First-principles data

We ran PBEsol ΔSCF on r²SCAN+rVV10 geometries on a surface Cu atom (bonded to 8 Cu; level with the surface's top heavy atom; one of 16 alike) of clean Cu(100) and found that its binding energy of the Cu 2p3/2 photoemission line (zero at the Fermi level, calibrated using one measured line) is 932.42 eV and its Cu 2p3/2 binding energy shift relative to the substrate peak is -0.39 eV.